First-principles data

With r²SCAN, we obtain for As substituting for Si at the Σ5 (210)[001] symmetric tilt grain boundary in diamond-cubic Si (substituting for Si on the boundary plane, charge 0, one solute atom per 0.99 nm²) (remark: not checked against measurements; a carrier is delocalized, so it depends on the cell's size) a segregation energy from a substitutional site in bulk Si (negative if bound) of -0.07 eV.